We ran r2SCAN molecular dynamics on one impact of a neutral 25 eV Br atom on rearranged form of amorphous Si3N4 with F and NH (incident along the normal, aimed at a point 0.1 Å from the highest Si atom, on a line that passes 0.69 Å from F 0.6 Å above the top and 0.10 Å from Si 0.8 Å below the top, slab at 0 K, depths below the host's highest atom, negative above it) (remark: one trajectory, not a mean; a learned potential made the glass) and found that its depth of the projectile (at 1.2 fs) is -3.96 Å, its depth of the projectile (at 9.3 fs) is -3.33 Å, its depth of the projectile (at 17.4 fs) is -2.70 Å, its depth of the projectile (at 25.5 fs) is -2.09 Å, its depth of the projectile (at 29.2 fs) is -1.84 Å and its depth of the projectile (at 35.3 fs) is -1.48 Å.
We ran r²SCAN on a N interstitial in theta-alumina (C2/m, no. 12) (in the most stable geometry along its diffusion pathway) (remark: a rival form or path lies close; not checked against measurements) and found that its relaxation volume (charge -3, Fermi level at the valence band top) is 16.4 Å³ and its relaxation volume (charge -3, Fermi level at the conduction band bottom) is -5.2 Å³.